Simulation summary

Task: estimate the HSE06 result for a pair made of a Zn dopant on a Ga site and the Ga vacancy in cubic GaAs (at the energy minimum of the migration path) (remark: the pair may not be bound; a rival form or path lies close; the same calculation in r2SCAN missed its lab check).
Answer: relaxation volume of the defect with charge -4, electron chemical potential at the VBM -11.0 Å3 and ΔV_rel (q = -4, EF = EC) -86.0 Å3

Q: What does r2SCAN give for an O atom (bonded to 3 In; 2.81 Å from the defect) at two interstitial H from a split H2 (charge 0; as one H on metal and a hydroxyl; the metals nearest to either H are In at 1.9 Å, In at 2.1 Å, In at 2.6 Å, In at 2.6 Å and In at 3.1 Å) in glassy In2O3 (remark: such values missed their lab check; a learned potential made the glass; includes a lasting rearrangement of the glass)?
A: The C_Q(¹⁷O) is 2.70 MHz and the asymmetry ηQ of the quadrupole coupling tensor is 0.22.

Task: estimate the r2SCAN result for Ge substituting for Al at the Σ3 (111)[1-10] symmetric tilt grain boundary in CsCl-type RhAl (one solute atom per 0.61 nm²) (remark: not checked against measurements; the fracture surfaces are metastable).
Answer: Rice-Wang change in work of separation per solute atom, solute at its most stable site on either fracture surface (negative if embrittling) -1.09 eV, change in work of separation per unit area (solute at its most stable site on either fracture surface) -0.28 J/m^2 and free-surface segregation energy ΔE_seg^FS in RhAl, relative to the solute on a substitutional bulk site, for the most stable site on either fracture surface (negative = segregation favored) -1.94 eV

Task: estimate the DD-PBE0 on HSE06 geometries result for an Ir dopant on a Zr site in m-ZrO2 (q = 0, S = 1/2, approximately C1 symmetry).
Answer: total iridium spin population 0.74 electrons, total oxygen spin population 0.24 electrons and total zirconium spin population 0.02 electrons

Q: What does harmonic transition-state theory on RPBE//rev-vdW-DF2 give for the elementary step SiH4(ads) → SiH3(ads) + H(ads) on CsCl-structured RuSi(110) terminated by both Ru and Si, at CO precoverage of 6.2 nm⁻² (cell cross-section 0.97 nm^2) (remark: it may split as it lands)?
A: The log10(k1/s⁻¹), forward step, T = 200 °C is 6.4, the log10(k1/s⁻¹), forward step, T = 300 °C is 7.6 and the log10(k1/s⁻¹), forward step, T = 400 °C is 8.4.

Task: estimate the r2SCAN+rVV10//rev-vdW-DF2 result for the dissociation of adsorbed CH3OH into adsorbed CH2OH and H on the Rh(211) surface precovered with 1.7 MeCp ligands per nm² (cell cross-section 1.78 nm^2) (remark: the same calculation in rev-vdW-DF2 missed its lab check on clean surfaces' barriers; the layer has a lower arrangement that the search missed; the slab's lower magnetic state isn't used).
Answer: activation energy from the adsorbed reactant 0.51 eV and activation barrier for the back reaction starting from separately adsorbed products 0.96 eV

Q: What does optB86b-vdW on r2SCAN geometries give for a Ge dopant on a C site in NbC (Fm-3m) (element-rich limits at μi = μi(pure element) or where a vacancy formation energy reaches zero, other compounds neglected) (remark: not checked against measurements)?
A: The defect formation energy of dissolved Ge, Nb-rich chemical potentials, bulk Ge reference is 3.45 eV and the defect formation energy of dissolved Ge, C-rich chemical potentials, bulk Ge reference is 3.57 eV.

Q: What does a mean-field microkinetic model on rev-vdW-DF2 (worse than guessing on published processes) give for thermal ALD of NiAl on Al-terminated NiAl(100) from Ni(CH2CHCH2)Cp, then AlH3(N(CH3)3) (doses: 10 Pa for 2 s then 100 Pa for 10 s, with 5 s purges) (remark: this model missed its lab check; growth from the precursor alone may be false; the precursor already loosens a ligand as it lands; the model has no sink for the precursor's carbon, so any that stays limits growth; saturation is unsure, as dense layers rebuild the surface; by-products leave only because the model's crowding weakens their binding; the cycles deposit an excess of the co-reactant's metal, off the film's composition, with solid AlN favoured; the co-reactant alone keeps depositing its own metal)?
A: The net number of Al atoms deposited per unit area per cycle at 400 °C is 1.3e+06 atoms/nm² and the net number of Ni atoms deposited per unit area per cycle at 400 °C is 2.7 atoms/nm².

Q: What does PBEsol ΔSCF on r2SCAN+rVV10 geometries give for a C atom (in C2H7N, which has no bond to the surface; bonded to 3 H and N; one of 2 alike) of reacted Zr(NMe2)4 (split into C6H18N3Zr (on Hf and O) and C2H7N (with H from the slab, with no bond to the surface)) on hydroxylated (-111) surface of monoclinic HfO2 with 2.3 terminal and 2.3 bridging OH groups per nm² (coverage 0.76 × 10¹⁴ cm⁻²) (remark: not checked against measurements; other products may be lower)?
A: The ΔEB(C 1s) referenced to the mean of 8 C atoms bonded to 3 H and N in gas-phase TDMAZ is -0.17 eV.

Q: What does r2SCAN give for a Zn atom (bonded to 4 O at 1.94 to 2.00 Å) in In-Ga-Zn oxide (amorphous, 1:3:2 metal atomic ratio) (melt-quench model no. 8, without defects) (remark: such values missed their lab check; a learned potential made the glass; the sign means little, as η is near 1)?
A: The ⁶⁷Zn quadrupole coupling constant (C_Q) is 6.9 MHz and the asymmetry ηQ of the quadrupole coupling tensor is 0.92.

Q: What does binary-encounter-Bethe (BEB) theory on G0W0 levels//ωB97X-D3(BJ) give for gaseous Al(NEtMe)3 (name: tris(ethylmethylamido)aluminium) (remark: not checked against measurements)?
A: The total EI cross section (10 eV) is 0.931 Å², the total EI cross section (12 eV) is 2.13 Å², the total EI cross section (15 eV) is 5.83 Å², the total EI cross section (20 eV) is 14.3 Å², the total EI cross section (30 eV) is 26.5 Å² and the total EI cross section (50 eV) is 36.2 Å².

Task: estimate the PBE0-D3(BJ)//ωB97X-D3(BJ) result for the gas-phase dissociative electron attachment e⁻ + Pt(CO)2(NMe3) → Pt(CO)2⁻ + NMe3 (remark: not checked against measurements).
Answer: Eth (thermochemical, 0 K) -0.41 eV